Calculated properties

## clean (110) facet of W, chlorotrimethylsilane adsorbed, 1.13 nm² supercell
rev-vdW-DF2//r2SCAN+rVV10 results
remark: this method missed its lab check on desorption
molecular adsorption energy (negative if bound): -0.66 eV

## the reaction cyclo[C(C)CCC(C)CHCH]* → CCCHCHC(C)CC* on Ru(10-15)
RPBE//rev-vdW-DF2 results
remark: not checked against measurements
reaction energy (each species adsorbed separately): -0.66 eV

## gaseous IF7, name: iodine heptafluoride
binary-encounter-Bethe (BEB) theory on Hartree-Fock orbitals with an ωB97M-V threshold results
remark: not checked against measurements
total electron-impact ionization cross section at 200 eV: 8.85 Å²
total electron-impact ionization cross section at 500 eV: 6.07 Å²
total electron-impact ionization cross section at 1000 eV: 3.92 Å²

## PEt3 adsorbed on hydroxylated α-Al2O3(0001), with 15.3 bridging OH per nm², non-dissociative adsorption, θ = 0.73 nm⁻²
r2SCAN+rVV10 results
remark: not checked against measurements
adsorption energy (negative if bound): -0.77 eV

## InGaZnO$_{4}$ in the amorphous phase, In atom (neighbours O at 2.16, 2.17, 2.18, 2.19, 2.21 and 2.21 Å; nearest metal Ga at 2.96 Å; 3.85 Å from the defect) at interstitial H (charge 0; as H on metal; nearest metals Zn at 1.8 Å, Zn at 2.3 Å, In at 3.2 Å, Ga at 3.2 Å and In at 3.3 Å)
r2SCAN results
remark: a learned potential made the glass; the structure isn't a minimum in HSE06; this method's Ga and In couplings were 30 to 70% too small in two measured radicals; the isotropic part lacks core polarization; this form is never the stable one in HSE06
isotropic ¹¹⁵In hyperfine coupling: -15.9 MHz
principal ¹¹⁵In hyperfine value (smallest in size): -15.4 MHz
principal ¹¹⁵In hyperfine value (middle in size): -16.0 MHz
principal ¹¹⁵In hyperfine value (largest in size): -16.3 MHz

## monolayer H-WTe2 on a polar monolayer of α-In2Se3, 2×2 on √3×√3 cells, rotated by 30°, the polar layer strained to fit, the polar layer's dipole away from H-WTe2, which lies on its sixfold side
optB86b-vdW results
remark: not checked against measurements; rough, as the gap is nearly or fully closed
valence band maximum relative to the vacuum above: -4.870 eV
conduction band minimum relative to the vacuum above: -5.029 eV

## orthorhombic Zr$_{2}$Ni$_{3}$Si$_{4}$ (space group Cmce), r2SCAN cell and atomic positions, with b > c > a
LAK results
ballistic conductance per area (across the (001) plane): 0.373 ×10¹⁵ S/m²
ballistic conductance per area (across the (100) plane): 0.436 ×10¹⁵ S/m²
ballistic conductance per area (across the (010) plane): 0.236 ×10¹⁵ S/m²
ballistic conductance per area (across the (110) plane): 0.424 ×10¹⁵ S/m²
ballistic conductance per area (across the (101) plane): 0.413 ×10¹⁵ S/m²
ballistic conductance per area (across the (011) plane): 0.355 ×10¹⁵ S/m²

## uncovered (111) face of copper, surface Cu atom (bonded to H and 9 Cu, and to Si of the adsorbate; 0.1 Å above the adsorbate-free surface's top heavy atom) beside reacted SiH3Cl (split into ClH2Si (on Cu) and H (on Cu)), adsorbed at a surface density of 1.14 × 10¹⁴ per cm²
PBEsol ΔSCF on r2SCAN+rVV10 geometries results
remark: its lab check passed, but had no case like this; other products may be lower
core-level Cu 2p3/2 binding energy (from the Fermi level, calibrated to one measured line): 933.11 eV
core-level Cu 2p3/2 binding-energy shift (relative to the substrate's own line): 0.30 eV